DFT results

Task: estimate the LAK on r2SCAN geometries result for an O atom (bonded to 2 Ga and 2 Zn; 2.98 Å from the defect) at interstitial H (charge -1; as H on metal; nearest metals Zn at 1.6 Å, Zn at 1.8 Å, Ga at 3.0 Å, Zn at 3.4 Å and Zn at 3.4 Å) in amorphous InGaZnO4 (cooled at 3 K/ps) (remark: such values missed their lab check; a learned potential made the glass; usually not the lowest form at this charge; includes a lasting rearrangement of the glass).
Answer: quadrupole coupling C_Q of ¹⁷O 3.20 MHz